Simulation summary

Task: estimate the r2SCAN+rVV10 with HSE06 band edges result for Fe on Mg's site in Mg3Se2S in Cc (site 4a at 0.0 0.24 0.51).
Answer: (+/0) level relative to the valence band maximum 1.50 eV, (+/0) level's depth below the conduction band minimum 2.35 eV, (0/−) level relative to the valence band maximum 3.62 eV and (0/−) level's depth below the conduction band minimum 0.23 eV

Q: What does r2SCAN+rVV10 with HSE06 band edges give for N on Te's site in Cu2HgSiTe2Se2 in C2?
A: The (0/−) level relative to the valence band maximum is 0.02 eV and the (0/−) level's depth below the conduction band minimum is 0.81 eV.

Task: estimate the PBE0 result for the Li(Zn)–V(Ga) center in InGaZnO₄ (indium gallium zinc oxide) in P2/m (an ordered alloy) (remark: the host may rearrange around Li_Zn–v_Ga(+2); the host may rearrange around Li_Zn–v_Ga(+1); Li_Zn–v_Ga can rearrange into a lower defect).
Answer: (2+/+) level relative to the valence band maximum 1.01 eV

Q: What does r2SCAN+rVV10 with HSE06 band edges give for the point defect In(Ba) in Ba₃BrInSe₄ in I4/mcm (site 8h at 0.15 0.65 0) (remark: further charges may be stable)?
A: The (+/−) level relative to the valence band maximum is 0.98 eV and the (+/−) level's depth below the conduction band minimum is 2.17 eV.